First-principles data

Calculations on YbCu (space group Pnma) with r2SCAN+rVV10 yield a volumetric mass density of 9.33 g/cm3, a formation energy ΔE_cp relative to the most competing phases of -23 meV per atom, a crystal binding energy relative to isolated atoms of 3.41 eV/atom and a N(E_F) of 0.81 per eV per atom.
Calculations on V3W6Mo2 (space group C2/m) with r²SCAN yield a volumetric mass density of 14.45 g/cm3, a formation energy ΔE_cp relative to the most competing phases of 14 meV per atom, a crystal binding energy relative to isolated atoms of 6.73 eV/atom and a N(E_F) of 0.42 per eV per atom.
Calculations on Hf2Pb (space group I4/mcm) with r²SCAN yield a volumetric mass density of 13.57 g/cm3, a formation energy ΔE_cp relative to the most competing phases of 91 meV per atom, a crystal binding energy relative to isolated atoms of 5.21 eV/atom and a N(E_F) of 0.38 per eV per atom.
Calculations on KAlMo2O8 (space group P-3m1) with r2SCAN+rVV10 yield a volumetric mass density of 3.51 g/cm3, a formation energy ΔE_cp relative to the most competing phases of 7 meV per atom and a crystal binding energy relative to isolated atoms of 5.74 eV/atom. In the lab, it shows a density of 3.42 g/cm³ (directly measured density).